Calculated properties

Calculations on the rock salt-type NaF (110)–Nb (110) interface with r2SCAN+rVV10 yield a spacing of 2.48 Å. Calculations on amorphous LuScO3 on top of 4H-SiC with r2SCAN with hybrid band edges (remark: a learned potential made the glass; this method failed a lab check: barrier for electrons) yield an electron barrier of 0.487 eV. With r²SCAN, we obtain for YH2 on InAs(001) an interface energy of -0.78 J/m². Calculations on orthorhombic SrGd2O4 (100) on tetragonal Y2Ge2O7 (100) with r2SCAN+rVV10 with HSE06 band edges (remark: 4f levels left out) yield a valence offset (film less substrate) of 2.30 eV and a conduction offset (film less substrate) of 1.56 eV. With r2SCAN+rVV10, we obtain for orthorhombic Ge2ON2 (110) on orthorhombic Ag2O3 (010) a work of separation of 2.22 J/m², a shortest distance across of 1.32 Å and an interface dipole of -0.50 eV. With r2SCAN+rVV10, we obtain for zinc-blende AlSb (100) on orthorhombic In4Se3 (010) a work of separation of 0.77 J/m², a shortest distance across of 2.47 Å and an interface dipole of 0.78 eV. Calculations on cubic KTaO3 (110) contacted by TiSi2 (111) (Fddd) with r2SCAN+rVV10 with HSE06 band edges (remark: this method failed a lab check: a barrier's change between two metals on one substrate) yield an electron barrier of -0.23 eV and a hole barrier of 3.66 eV. With r²SCAN, we obtain for bismuth in cobalt at 850 K a free energy of segregation to grain boundaries of -1.367 eV, a segregation energy at the deepest site of -1.576 eV and a volume added per dissolved atom of 12.519 Å³.